crystal & space group & case & theory & lowest zone-center optical phonon frequency (negative if imaginary) [cm-1] \\
\hline
Ga$_{3}$AlAs$_{4}$ & P-4m2, tetragonal & ε$_{biax}$ = +2% in the (001) plane & PBE & 66.81 \\
vacancy-ordered double perovskite cesium hexachlorostannate & Fm-3m, cubic & ε$_{biax}$ = -2% in the (001) plane & PBEsol & 50.56 \\